First-principles data

AlGaIn2O6 (P-6m2), at a pressure of 4 GPa; DFT (LDA) (remark: doubtful); hole mass (harmonic mean over directions) 1.811 m_e
AlAs3In3Sb (Pmm2); DFT (PBE); formation energy -0.24 eV/atom
RuSi2 (Fm-3m); optB88-vdW; lowest optical phonon at the zone centre (negative if imaginary) 234.6 cm⁻¹
cubic FeSbV; MS2; electron effective mass 0.62 m_e
AgRb2Sb (Cmcm), ε_biax = -0.8% in the (100) plane; DFT (PBEsol); longest distance from Ag to its first shell of neighbours 2.670 Å; strain normal to the (100) plane 0.375 %
Hf2NaO6Sc (I-42m); BLYP (remark: doubtful: it includes the strain energy of another functional's geometry); formation energy -3.32 eV/atom
α-tin (Fd-3m); DFT (PBEsol); lattice constant a 6.539 Å; density 5.640 g/cm³; mean distance to the nearest neighbour 2.832 Å; shortest distance from Sn to another atom 2.832 Å [measured: a = 6.47 Å (α), density = 5.77 g/cm³ (α (gray), 293 K)]
O4RuTa (Cmmm); DFT (PBE); volume 11.5 Å³/atom